DFT results

Formula	System	Functional	Remark	Average ICOHP of the H-N bonds for added H coordinated to 1 N [eV]	ICOBI-derived mean bond order of H–N bonds formed by added H having 1 N in the first coordination shell
β-Si3N4(0001) with 6.0 NH2 and 6.0 NH per nm², after adsorbing 4.0 HF per nm²	1.50 nm² cell	r²SCAN+rVV10	from a provisional projection	-8.46	0.78